DFT results

When the (011) twin boundary in MnP-type NiSi with interstitial H (most stable interstitial site, solute coverage of 1 atom per 0.66 nm²) is calculated with r²SCAN (remark: not checked against measurements), the energy of the segregated solute minus that of the solute at an interstitial site in bulk NiSi is -0.12 eV.
We ran RPBE+D4 on interstitial F at the coincidence interface of Pnma NiSi(010) with two sheets of graphene (solute coverage of one atom per 1.13 nm², surface unit cells matched 4:21, relative rotation 12.6°, 2.4% and 1% strain on graphene) (remark: not checked against measurements; an idealized interface, with no sites tried inside the graphene) and found that its ΔE_seg for the preferred segregation site, vs an interstitial site in bulk NiSi (<0 = bound) is -5.25 eV.